{"formula": "NiRu3", "sg": "#221", "xc": "GGA-PBEsol", "incompressibility [GPa]": 314}
{"formula": "SnSi3Ge4", "sg": "#8", "case": "neutral missing tin atom, cell size N_atoms = 32", "xc": "r²SCAN", "calculated E_gap (HOMO-LUMO) [eV]": 0.000}
{"formula": "Y6FeCu3", "sg": "#174", "xc": "MACE-MPA-0 (machine-learned potential)", "incompressibility [GPa]": 53}
{"formula": "Sn2SiGeO8", "sg": "#71", "xc": "MACE-MPA-0 (machine-learned potential)", "average volume per atom [Å3/atom]": 10.7}
{"formula": "In2SeS", "sg": "#160", "case": "phosphorus replacing sulfur (site 1 of 2), 1-in-8 replacement", "xc": "rVV10", "substitution energy E_sub [eV]": 1.73}
{"formula": "1T-SnS2", "case": "2D sheet, 4-layer stack", "xc": "r²SCAN+rVV10", "CBM depth below vacuum [eV]": 5.22, "observed": "SnS2 (P-3m1): electron affinity 4.16 eV (single crystal, 300 K, slight surface contamination, possible band bending, XPS and IPES)"}
{"formula": "Al4BSb2As3", "sg": "#44", "xc": "SevenNet-0 (machine-learned potential)", "E_form [eV per atom]": -0.18}
{"formula": "BaNiS2", "sg": "#129", "case": "aluminum replacing nickel, doped with 12.5% aluminum", "xc": "GGA-PBEsol", "unit-cell parameter a [Å]": 4.372, "c-axis lattice parameter [Å]": 8.779, "doped-site bond distance d_avg, averaged over the 5 nearest neighbours [Å]": 2.353, "relative variation of the volume per atom [%]": 1.707}
{"formula": "W3MoSe8", "sg": "Pmm2", "case": "neutral Se vacancy (site 2 of 4), 24-atom cell", "xc": "rev-vdW-DF2", "average outward relaxation of the first-neighbor shell around the defect [Å]": -0.081, "maximum displacement of a host atom from its unrelaxed position [Å]": 0.100}
{"formula": "wurtzite LiF", "sg": "P63mc", "case": "O substituting for F, 1 in 18", "xc": "r²SCAN", "unit-cell parameter a [Å]": 3.111, "c-axis lattice parameter [Å]": 4.695, "doped-site bond distance d_avg, averaged over the 4 nearest neighbours [Å]": 1.942, "relative variation of the volume per atom [%]": 0.544}
{"formula": "ScInN2", "sg": "#6", "case": "neutral missing scandium atom (site 2 of 3), 24-atom cell, chemical potentials of the pure elements", "xc": "r²SCAN", "formation energy [eV]": 9.67}
{"formula": "In4Al4P4Sb3As", "sg": "#8", "xc": "GGA-PBE", "remark": "doubtful: it includes the strain energy of another functional's geometry", "E_form [eV per atom]": -0.24}